Hf4PbC2Se [P-6m2, no. 187]
functional: DFT-r2SCAN
density: 12.57 g/cm³
mean distance to the nearest neighbour: 2.456 Å
lattice constant a: 3.403 Å
lattice constant c: 13.50 Å
mean distance from the Hf site to its 3 nearest neighbours: 2.293 Å

FeCoPt2Ni2 [P-6m2, no. 187], at 6 GPa
functional: MS-PBEl
density of states within about 0.2 eV of the Fermi level: 0.705 states/eV per atom
spin polarisation near the Fermi level: -59.31 %
largest spin moment on one atom: 3.071 μB

CaMgMo2N6 [P1, no. 1], +2% biaxial strain in the (010) plane, other dimensions held
functional: DFT-PBEsol
remark: doubtful: it relaxed to a cell whose proportions differ from the given one's by over 8%
theoretical smallest direct gap: 0.422 eV

Z phase (NbCrN), +1.6% biaxial strain in the (100) plane
functional: DFT-HSE06
theoretical band gap: 0.00 eV